hafnium zirconium titanium nitride HfZrTi4N6 (P3m1), point defect O_N (site 2 of 6), 1 in 24 by hybrid DFT (HSE06) → substitutional energy -1.28 eV
Mo3S5Te, sheet by r2SCAN+D3(BJ) (remark: doubtful) → ionization energy 5.42 eV
Pt4CuAl3 intermetallic (C2/m), point defect Ga_Al (next to 4 Al and 8 Pt), 1 in 12 by r2SCAN+SOC → D(E) averaged from about 0.4 eV below to about 0.4 eV above EF 0.230 states/eV per atom
Ir3Rh2Cu2 intermetallic (Imm2) by HSE12 → D(E) averaged from about 0.4 eV below to about 0.4 eV above EF 0.655 states/eV per atom
molybdenum vanadium selenide MoVSe4 (Pmma), point defect Cl_Se (next to 1 Mo and 2 V), 1 in 16 by DFT (LDA) (remark: doubtful: it includes the strain energy of another functional's geometry) → substitutional energy -1.10 eV
TiNiSi2 (P4/nmm), (100) surface, 10.7 Å film by hybrid DFT (HSE06) → work function Φ 4.48 eV
Pd6CuZn2 intermetallic (Fmmm), neutral point defect V_Zn, 27-atom cell, from the pure elements by hybrid DFT (HSE06) (remark: doubtful: it includes the strain energy of another functional's geometry) → energy of formation 2.86 eV
Ba2Au6SiGe (P4mm) by DFT (PBEsol) → D(E) averaged from about 0.4 eV below to about 0.4 eV above EF 0.419 states/eV per atom, BaAu3Ge–BaAu3Si mixing energy (P4/nmm endmembers as reference) -1.428 meV atom⁻¹